DFT results

We ran PBE+D2 on Nb2O5 (niobium pentoxide) in P2/m (remark: doubtful: it includes the strain energy of another functional's geometry) and found that its formation energy is -2.64 eV atom⁻¹. In the lab, Nb2O5 (P2/m) shows a formation enthalpy of -454 kcal/mol (high-temperature form, 298 K).
We ran revPBE on Cu2LaSb4Y in P4mm (remark: doubtful: it includes the strain energy of another functional's geometry) and found that its formation energy is -0.64 eV atom⁻¹.
We ran MACE-MPA-0 (machine-learned potential) on PbSSeZn in Amm2 (remark: doubtful: it includes the strain energy of another functional's geometry) and found that its formation energy is -0.34 eV atom⁻¹.
When BeZn5S5Te in P3m1 is calculated with PW91 (remark: doubtful: it includes the strain energy of another functional's geometry), the formation energy is -0.78 eV atom⁻¹.
We ran PBE+D3(BJ) on Hf2S6Ti in P-3m1 and found that its formation energy is -1.58 eV atom⁻¹.
We ran DFT (PBEsol) on GePb2STe2 in P3m1 and found that its formation energy is -0.30 eV atom⁻¹.
We ran DFT (r2SCAN) on Co9NbTa2 in R3m (remark: doubtful: it includes the strain energy of another functional's geometry) and found that its formation energy is -0.05 eV atom⁻¹.
We ran DFT (PBE) on Sr2AlNbO6 in P4/mmm and found that its formation energy is -3.14 eV atom⁻¹.
We ran DFT (PBE) on NbS8TaW2 in Pm (remark: doubtful: it includes the strain energy of another functional's geometry) and found that its formation energy is -0.65 eV atom⁻¹.
When Mg5O6Zn in R3 is calculated with SevenNet-l3i5 (machine-learned potential), the formation energy is -2.43 eV atom⁻¹.
When C2NbSi in P3m1 is calculated with DFT (PBEsol), the formation energy is -0.02 eV atom⁻¹.
When TlCr2CoO6 in C2/m is calculated with PBE+U, the formation energy is -1.73 eV atom⁻¹.
We ran PET-MAD-S 1.6 (machine-learned potential) on Al6NbTi in Cmmm and found that its formation energy is -0.45 eV atom⁻¹.
When Na2S in P63/mmc is calculated with DFT (PBEsol), the formation energy is -0.97 eV atom⁻¹. Measurements on Na2S (Fm-3m) find a formation enthalpy of -364.8 kJ/mol (298 K).
When Ge2LaRh2 in I4/mmm is calculated with DFT-LDA, the formation energy is -0.93 eV atom⁻¹.
When Al2NbTi in P4/mmm is calculated with PET-OMat-S (machine-learned potential), the formation energy is -0.36 eV atom⁻¹.
We ran DFT (PBEsol) on Si4TaZr in Amm2 and found that its formation energy is -0.55 eV atom⁻¹.
We ran DFT (PBEsol) on Ir2PdPt3Si3 in Amm2 and found that its formation energy is -0.52 eV atom⁻¹.
We ran DFT (PBEsol) on anti-K2NiF4-type OSb2Sr4 and found that its formation energy is -1.75 eV atom⁻¹.
When MoSe4W in P-6m2 is calculated with PBE+D3(BJ), the formation energy is -0.62 eV atom⁻¹.
We ran MACE-MPA-0 (machine-learned potential) on AuAlO2 in R-3m (started as R-3m) and found that its formation energy is -2.00 eV atom⁻¹.
We ran PBEsol+D3(BJ) on GaAlAsSb in Pmm2 (remark: doubtful: it includes the strain energy of another functional's geometry) and found that its formation energy is -0.13 eV atom⁻¹.
When epsilon-gallium telluride in P-6m2 is calculated with rev-vdW-DF2, the formation energy is -0.32 eV atom⁻¹. Measurements on GaTe (C2/m) find a formation enthalpy of -78.8 kJ/mol, or -0.40835 eV/atom (298 K, calorimetry).
When K2NbO6Ta in P4/mmm is calculated with DFT (r2SCAN) (remark: doubtful: it includes the strain energy of another functional's geometry), the formation energy is -2.82 eV atom⁻¹.
We ran PBE+D4 on As2Ga5In2Sb5 in Cm and found that its formation energy is -0.11 eV atom⁻¹.
When BiO6Sn2Ta in Pmm2 is calculated with TPSS (remark: doubtful: it includes the strain energy of another functional's geometry), the formation energy is -1.70 eV atom⁻¹.
We ran DFT (PBE) on HfMg2O6Ti in Fm-3m and found that its formation energy is -2.56 eV atom⁻¹.
When AgAuSn2 in Imm2 is calculated with DFT-LDA, the formation energy is -0.13 eV atom⁻¹.
We ran WC on Hf2N2O in P21/m (remark: doubtful: it includes the strain energy of another functional's geometry) and found that its formation energy is -2.45 eV atom⁻¹.
We ran SevenNet-l3i5 (machine-learned potential) on CLuRe2Si in Cmcm and found that its formation energy is -0.45 eV atom⁻¹.
We ran DFT-LDA on Al2O6PbZr in Imm2 (remark: doubtful: it includes the strain energy of another functional's geometry) and found that its formation energy is -2.96 eV atom⁻¹.
We ran MACE-MPA-0 (machine-learned potential) on Ge2PdPt3Si2 in Pm and found that its formation energy is -0.56 eV atom⁻¹.